{"compound": "an O vacancy with added N near the interface of Al2SiO5 on GaN(0001)", "system": "0.8 Å into the amorphous Al2SiO5 from interface 1, the Ga face, (0001), of GaN against Al2SiO5", "method": "HSE06", "remark": "one site in one model", "net magnetic moment (spin only) in charge state +1 [Bohr magnetons]": 0.00, "shortest bond distance from the N atom, to a neighbouring O, charge state +1 [angstrom]": 1.575, "q_IAO(N), charge state +1 [e]": -0.63}
{"compound": "regular Si atom (as a self-trapping site) near the interface of HfO2/SiO2 on Si(110)", "system": "0.2 Å inside the amorphous HfO2 layer from interface 3 (second SiO2/HfO2 boundary), 4 O neighbours bonded", "method": "TASK", "remark": "one site in one model; shallow levels aren't counted", "equilibrium charge state for any Fermi level position in the Si gap [e]": 0.00}
{"compound": "the reaction SiH2I2* → SiHI2* + H* on Si-terminated NbSi2(10-12) precovered with 13.7 Si per nm²", "system": "1.53 nm² cell", "method": "rev-vdW-DF2", "remark": "this method missed its lab check on clean surfaces' barriers; the layer has a lower arrangement that the search missed", "energy barrier for the surface reaction from the adsorbed initial state [eV]": 0.51, "transition-state energy relative to the separately adsorbed products [eV]": 1.44, "transition-state energy relative to the gas-phase reactant [eV]": -0.15}
{"compound": "amorphous oxide with a metal composition of In:Ga:Zn = 1:1:2", "system": "O atom (bonded to 1 In, 1 Ga and 2 Zn; 3.30 Å from the defect) at an O vacancy (charge 0; the missing O was bonded to 1 Ga and 3 Zn; nearest metals Ga at 1.4 Å, Zn at 1.7 Å, Zn at 1.7 Å, Zn at 2.3 Å and Zn at 3.3 Å)", "method": "r²SCAN", "remark": "such values missed their lab check; a learned potential made the glass", "electric quadrupole coupling constant C_Q of the O-17 nucleus [MHz]": 2.92, "electric field gradient asymmetry parameter": 0.68}
{"compound": "Si dangling bond (backed by one Ge, one O and one Si) near the interface of HfO2/SiO2 on Si0.75Ge0.25(001) strained to Si", "system": "0.6 Å into the Si0.75Ge0.25 from interface 1, the upper (001) face of Si0.75Ge0.25 against SiO2, total charge -1, reaction: Si-H + H in a bond of the channel → bare Si + H2", "method": "r²SCAN", "remark": "one path at one site in one model; the bonds that change differ from those named; only one step of a longer route, starting from an intermediate; only H's modes are counted, with one too many at the saddle; the same calculation in HSE06 missed its lab check", "zero-point energy correction to the forward activation energy, with hydrogen [eV]": -0.131, "forward-barrier shift from zero-point motion with deuterium [eV]": -0.093, "ZPE correction to the reverse activation energy (H) [eV]": -0.093, "ΔE_ZPE,rev (D) [eV]": -0.066, "zero-point energy of the products minus that of the reactants, with hydrogen [eV]": -0.038, "ZPE correction to the reaction energy (D) [eV]": -0.027}
{"compound": "gaseous Fe(CO)4(OH2)", "system": "name: aquatetracarbonyliron", "method": "binary-encounter-Bethe (BEB) theory on G0W0 levels//ωB97X-D3(BJ)", "remark": "not checked against measurements", "⟨σ_ion v⟩ for Maxwellian electrons at kT_e = 2 eV [m³/s]": 6.6e-16, "⟨σ_ion v⟩ for Maxwellian electrons at kT_e = 3 eV [m³/s]": 3.9e-15, "⟨σ_ion v⟩ for Maxwellian electrons at kT_e = 5 eV [m³/s]": 2.2e-14, "⟨σ_ion v⟩ for Maxwellian electrons at kT_e = 10 eV [m³/s]": 1.1e-13}
{"compound": "rhombohedral lanthanum aluminum oxide", "space_group": "No. 167", "system": "In hopping between interstitial positions, path: the lowest for long-range travel within one plane, charge +1", "method": "PBEsol", "remark": "rough, as the host's stress is far from linear; depends on the cell's size; a rival form or path lies close; not checked against measurements", "lowest principal value of the migration dipole tensor, P_saddle − ⟨P_ground⟩ with the ground state averaged over its orientations (positive when it dilates the lattice) [eV]": -8.5, "intermediate principal component of the activation elastic dipole, saddle point minus orientation-averaged ground state (positive if it expands the crystal) [eV]": -0.5, "highest principal value of the activation elastic dipole tensor (saddle point minus orientation-averaged ground state, positive for expansion) [eV]": 27.0}
{"compound": "amorphous In-Ga-Zn oxide (In:Ga:Zn = 3:2:1)", "system": "O atom (neighbours Ga at 1.86 Å (which has 4 O), In at 2.19 Å (6 O), In at 2.36 Å (6 O), In at 2.54 Å (6 O)), defect-free, quenched sample 8, 1 eV broadening, energy scale calibrated to ZnO's measured peak", "method": "LAK with a full core hole on r2SCAN geometries", "remark": "such values missed their lab check; a learned potential made the glass", "O K-edge onset energy (σ = 0.25 Mb) [eV]": 531.72, "centroid energy of the O K-edge absorption spectrum between 528 and 548 eV [eV]": 538.17, "O K-edge XAS peak position (1st of 3 peaks) [eV]": 533.9, "absorption peak position E_peak at the O K edge (peak 2 of 3) [eV]": 536.5, "photon energy at the 3rd of 3 O K-edge absorption maxima [eV]": 544.8}
{"compound": "wet chemical oxidation of the Ge-Si bond in SiGe (cluster model Ge(SiH3)(OH)F-SiH3) by HO2⁻ in water", "system": "stepwise oxidation mechanism, 3 additional explicit waters, etchant concentration 1 mol/L", "method": "LC-ωPBE-D3(BJ)/SMD//B3LYP-D4", "remark": "this method missed its lab check; no saddle was found, so a constrained structure stands in for it", "ΔG of TS1 for Si-O bond formation at 25 °C with respect to the separate reactants [kJ/mol]": 20.9, "ΔG of TS2 vs. separated reactants (Ge–Si cleavage, 25 °C) [kJ/mol]": 18.0}
{"compound": "interstitial C near the interface of Al2O3 on 4H-SiC(0001)", "system": "4.0 Å into the amorphous Al2O3 from interface 2, the C face, (000-1), of 4H-SiC against Al2O3, bonded to 1 Al + 2 O at charge +2, bonded to 5 Al at charge -4", "method": "TASK", "remark": "one site in one model; includes a wider rearrangement of the stack; the defect moves or rebonds away from this site; not converged with the cell's size; its depth differs with its charge; the same calculation in HSE06 missed its lab check", "U_eff (q = -3) [eV]": 0.58}
{"compound": "bixbyite indium sesquioxide", "system": "O-Mo pair (O_i–Mo_In), charge 0, spin 1/2, on the In site with 6 O at a mean 2.19 Å, about C1 symmetry, nucleus: Mo with 7 O at 1.80 to 2.38 Å, part of the defect and with the most spin", "method": "r2SCAN on HSE06 geometries", "remark": "transition-metal guests' couplings missed their lab check; the orbital term is left out, and may be large", "isotropic hyperfine coupling constant a_iso of ⁹⁵Mo [MHz]": 86.0, "anisotropic ⁹⁵Mo hyperfine constant b (A∥ = a + 2b) [MHz]": 31.5}
{"compound": "single Hf-for-Si substitution in the top atomic plane of the Si/Ti-terminated C54-TiSi2(131) slab", "system": "a < b < c setting", "method": "RPBE on rescaled rev-vdW-DF2 geometries", "remark": "the same calculation in rev-vdW-DF2 missed its lab check on pure metals", "substitution energy of Hf for Si relative to bulk Hf and bulk Si [eV]": 1.17, "segregation energy E_seg with respect to the same type of site at a depth of 4.6 Å (negative if this site is favoured) [eV]": -0.09}